Crystal, System, Functional, Remark, Minimum adsorbate–surface I–Si distance [Å]
"I(ads) on NbSi2(10-12) (Si termination, F precoverage 16.3 nm⁻²)", surface cell area 1.53 nm², rev-vdW-DF2, "the surface itself rearranges; the layer rearranges into a higher form than its reference, and a lower one may exist; the layer has a lower arrangement that the search missed; may include a further rebuilding of the surface", 2.46